trigonal Cd₆SSeTe₄ [P3m1, no. 156] by r2SCAN+rVV10 => near-Fermi-level density of states (DOS, window half-width ≈ 0.4 eV) 0.277 states/eV per atom
triclinic AgAlCl₃Br [P1, no. 1], constrained to the AgGaCl₃Br lattice by evGW0@r2SCAN => calculated bandgap 6.49 eV
trigonal CSi₅ [P3m1, no. 156] by r2SCAN meta-GGA => near-Fermi-level density of states (DOS, window half-width ≈ 0.2 eV) 0.101 states/eV per atom
triclinic Cs₂Sb₂OTe₃ [P1, no. 1] by DFT (PBEsol) => lowest q = 0 optical phonon frequency ν_opt (minus sign if imaginary) 27.24 cm⁻¹, long-wavelength index of refraction (isotropic average) 2.820
orthorhombic CoGe₂ [Cmce, no. 64], +0.75% (001) biaxial strain by PET-OMat-S (machine-learned potential) => average volume per atom 14.8 A^3/atom
trigonal S [P3₂21, no. 154], +1.5% strain along the [0001] axis, no transverse cell relaxation by HSE06+BSE => E_B of the lowest-lying direct exciton 0.813 eV, lowest bright exciton energy 2.902 eV, BSE refractive index at 589 nm 2.651 [observed: unstrained S (Fddd): refractive index 2.038 (native sulphur)]
trigonal TaNb₃C₂P₂ [P3m1, no. 156] by PET-MAD-S 1.6 (machine-learned potential) => ΔH_f -0.91 eV/atom
RbKTl2BrCl3 [Pm] by r2SCAN meta-GGA => average volume per atom 34.7 A^3/atom